Computed values

1. Cd₂SeTe (space group P4̄m2), neutral antisite cadmium on the tellurium sublattice, 32 atoms/cell: DFT-PBEsol theoretical largest gap near EF 0.615 eV, theoretical HOMO-LUMO gap 0.615 eV
2. Pb₃Sn₂SeSTe₃ (space group C2): DFT-PBEsol formation enthalpy -0.38 eV per atom
3. Na2LiSn (space group P63/mmc): PET-OMat-S (machine-learned potential) polycrystalline shear modulus in the Voigt-Reuss-Hill approximation 8.32 GPa, Young's modulus E in the Hill approximation 21.95 GPa, single-crystal elastic constant C11 31.61 GPa, single-crystal elastic constant C12 20.42 GPa, single-crystal elastic constant C13 10.85 GPa, single-crystal elastic constant C33 34.25 GPa
4. ZnAlGaSe₄ (space group I4̄): DFT-r2SCAN cell length a 5.568 Å, c 10.94 Å
5. B2 ZrRu (space group Pm-3m), W substituting for Zr, 1 in 16: r2SCAN+rVV10 (remark: doubtful) energy of substitution 2.34 eV
6. HfSn₃O₈ (space group Pmmm), iron replacing tin (site 2 of 3), 1 out of 6: r2SCAN+rVV10 (remark: doubtful: the moment doesn't fit the electron count, so bands are partly filled on this k-mesh) total magnetization of the cell 2.667 Bohr magnetons, largest local spin magnetic moment μ_spin 2.532 Bohr magnetons
7. Ga₃PAs₂ (space group Imm2), neutral native phosphorus interstitial, 30 atoms/cell: PBEsol+D3(BJ) (remark: doubtful) total magnetization of the cell 0.253 Bohr magnetons, largest local spin magnetic moment μ_spin 0.029 Bohr magnetons
8. Al₂InGaTe₃Se (space group Immm): DFT-PBEsol atomic volume 24.5 Å³/atom
9. (0001)-oriented 4H-germanium surface, 19.7-Å-thick slab passivated with hydrogen: PET-OMAD-S (machine-learned potential) surface energy referenced to the bulk and molecular H₂ 0.272 J m-2
10. B2 AlPd (space group Pm-3m), (110) surface, 10.8 Å film: PW91 (remark: doubtful: it includes the strain energy of another functional's geometry) γ_surf 1.08 J m-2
11. (101)-oriented Ni₂TlS₂ surface (space group I4/mmm), 10.7 Å slab: DFT-PBEsol electron work function 4.87 eV
12. rutile-type zirconium oxide (space group P4₂/mnm), yttrium replacing zirconium, 1 out of 8: DFT-PBEsol energy of substitution 2.40 eV